Simulation summary

Task: estimate the WC result for TaSe4 [#124] (remark: doubtful).
Answer: average DOS within approximately ±0.2 eV of the Fermi level 0.271 states/eV per atom

Q: What does r2SCAN meta-GGA give for TaMoW2 [#225] (keeping the TaNbW2 lattice)?
A: The average DOS within approximately ±0.2 eV of the Fermi level is 0.377 states/eV per atom, the average Fermi velocity is 7.873 10⁵ m/s, the free-carrier plasma energy averaged over all directions is 6.896 eV and the mean ρ_0 × λ over crystal directions is 9.291 10⁻¹⁶ Ω m².

Task: estimate the rVV10 result for AgAl [#141] (keeping the AgIn lattice).
Answer: average DOS within approximately ±0.2 eV of the Fermi level 0.386 states/eV per atom

Task: estimate the r2SCAN meta-GGA result for NbSi [#63].
Answer: average DOS within approximately ±0.2 eV of the Fermi level 0.509 states/eV per atom, average Fermi velocity 5.481 10⁵ m/s, free-carrier plasma energy averaged over all directions 5.518 eV and mean ρ_0 × λ over crystal directions 10.04 10⁻¹⁶ Ω m²

Task: estimate the GGA-PBEsol result for ZrTaC2 [#166].
Answer: average DOS within approximately ±0.2 eV of the Fermi level 0.284 states/eV per atom, average Fermi velocity 7.226 10⁵ m/s, free-carrier plasma energy averaged over all directions 6.058 eV, ħω_p,ab 5.912 eV, intraband plasma frequency ω_p (E ∥ c) 6.338 eV and mean ρ_0 × λ over crystal directions 10.40 10⁻¹⁶ Ω m²

Task: estimate the HSE12s result for Mn2CoZn [#99] (at a pressure of 10 GPa).
Answer: average DOS within approximately ±0.2 eV of the Fermi level 0.205 states/eV per atom, DOS spin polarization near E_F 3.44 % and highest spin magnetic moment among all atomic sites 4.528 μ_B

Task: estimate the r²SCAN+SOC result for Hf2ZrRh [#123] (uniaxially strained by +0.8% along [110]).
Answer: average DOS within approximately ±0.2 eV of the Fermi level 0.881 states/eV per atom, average Fermi velocity 3.451 10⁵ m/s, E(ε) − E(0) 0.559 meV/atom and stress along the uniaxial loading direction (positive for tension) 1.050 GPa

Q: What does r2SCAN meta-GGA give for Y2Ni2GeSi [#187] (remark: doubtful: it relaxed to a cell whose proportions differ from the given one's by over 8%)?
A: The average DOS within approximately ±0.2 eV of the Fermi level is 0.901 states/eV per atom, the polycrystalline shear modulus in the Voigt-Reuss-Hill approximation is 43.16 GPa, the aggregate Young's modulus Y (VRH) is 114.3 GPa, the stiffness matrix element C11 is 189.6 GPa, the stiffness matrix element C12 is 103.6 GPa and the stiffness matrix element C13 is 82.04 GPa.

Task: estimate the HSE12s+SOC result for WCoGe [P63mc] (on the lattice of NbCoGe).
Answer: average DOS within approximately ±0.2 eV of the Fermi level 0.441 states/eV per atom

Q: What does GGA-PBEsol give for LiSeSbS [#6] (keeping the LiSeAsS lattice)?
A: The average DOS within approximately ±0.2 eV of the Fermi level is 0.021 states/eV per atom.

Task: estimate the rVV10 result for B19 WIr.
Answer: average DOS within approximately ±0.2 eV of the Fermi level 0.652 states/eV per atom and average Fermi velocity 5.541 10⁵ m/s

Task: estimate the r2SCAN meta-GGA result for NbRu2Pt [P4/mmm] (+3.38% shear strain between [100] and [001]).
Answer: average DOS within approximately ±0.2 eV of the Fermi level 0.704 states/eV per atom, average Fermi velocity 4.901 10⁵ m/s, E(ε) − E(0) 11.71 meV/atom and σ_shear 7.528 GPa

Task: estimate the SOGGA result for Au2CdZn [P4/mmm].
Answer: average DOS within approximately ±0.2 eV of the Fermi level 0.236 states/eV per atom

Task: estimate the HSE06 hybrid DFT result for Ti3ReAu2 [#123].
Answer: average DOS within approximately ±0.2 eV of the Fermi level 0.444 states/eV per atom, DOS spin polarization near E_F 3.90 %, polycrystalline shear modulus in the Voigt-Reuss-Hill approximation 71.02 GPa, aggregate Young's modulus Y (VRH) 184.8 GPa, stiffness matrix element C11 274.2 GPa and stiffness matrix element C12 130.3 GPa

Q: What does GGA-PBEsol give for SrAu2Sn2 [#139]?
A: The average DOS within approximately ±0.2 eV of the Fermi level is 0.423 states/eV per atom, the free-carrier plasma energy averaged over all directions is 6.107 eV, the ħω_p,ab is 6.648 eV, the intraband plasma frequency ω_p (E ∥ c) is 4.845 eV, the mean ρ_0 × λ over crystal directions is 12.30 10⁻¹⁶ Ω m² and the in-plane ρ_0 × λ (⊥ c) is 10.48 10⁻¹⁶ Ω m².

Task: estimate the mBEEF result for HfRuIrIn [#216].
Answer: average DOS within approximately ±0.2 eV of the Fermi level 0.099 states/eV per atom

Task: estimate the GGA-PBEsol result for FePt (iron platinum) [#129].
Answer: average DOS within approximately ±0.2 eV of the Fermi level 0.803 states/eV per atom, average Fermi velocity 3.804 10⁵ m/s, DOS spin polarization near E_F -30.43 % and highest spin magnetic moment among all atomic sites 2.827 μ_B
As measured, FePt (CuAuI type, P4/mmm) has an ordered moment of 2.8 μB (for Fe, 300 K, ordered, moment parallel to c, neutron diffraction).

Q: What does N12 give for Hf3TiIn [Imm2]?
A: The average DOS within approximately ±0.2 eV of the Fermi level is 1.378 states/eV per atom.

Q: What does DFT-LDA give for Hf2V3Pt [R-3m]?
A: The average DOS within approximately ±0.2 eV of the Fermi level is 0.845 states/eV per atom.

Q: What does optB88-vdW give for FeCr2S4 (iron thiochromite) [#12]?
A: The average DOS within approximately ±0.2 eV of the Fermi level is 0.754 states/eV per atom.

Task: estimate the WC result for InSnSb [#186] (remark: doubtful).
Answer: average DOS within approximately ±0.2 eV of the Fermi level 0.408 states/eV per atom

Q: What does HSE06 hybrid DFT give for SrLaAg2Ga2 [P-3m1] (remark: doubtful: it relaxed to a cell whose proportions differ from the given one's by over 8%)?
A: The average DOS within approximately ±0.2 eV of the Fermi level is 0.675 states/eV per atom, the polycrystalline shear modulus in the Voigt-Reuss-Hill approximation is 19.77 GPa, the aggregate Young's modulus Y (VRH) is 51.79 GPa, the stiffness matrix element C11 is 90.94 GPa, the stiffness matrix element C12 is 44.11 GPa and the stiffness matrix element C13 is 26.09 GPa.

Task: estimate the GGA-PBEsol result for TaIrCo [#194].
Answer: average DOS within approximately ±0.2 eV of the Fermi level 0.726 states/eV per atom, polycrystalline shear modulus in the Voigt-Reuss-Hill approximation 134.0 GPa, aggregate Young's modulus Y (VRH) 350.4 GPa, stiffness matrix element C11 511.7 GPa, stiffness matrix element C12 252.4 GPa and stiffness matrix element C13 157.9 GPa

Task: estimate the GGA-PBEsol result for La3InS [#221].
Answer: average DOS within approximately ±0.2 eV of the Fermi level 0.633 states/eV per atom, polycrystalline shear modulus in the Voigt-Reuss-Hill approximation 28.38 GPa, aggregate Young's modulus Y (VRH) 72.97 GPa, stiffness matrix element C11 142.5 GPa, stiffness matrix element C12 13.82 GPa and stiffness matrix element C44 15.20 GPa